Simulation summary

HSE06 hybrid DFT run on Ba2Ag2SeTeF2 (space group P4mm), Sb_Te center, 1 out of 4 finished: computed largest spacing between adjacent energy levels near the Fermi level = 1.462 eV, computed E_LUMO − E_HOMO = 0.000 eV, highest spin magnetic moment among all atomic sites = 0.349 μB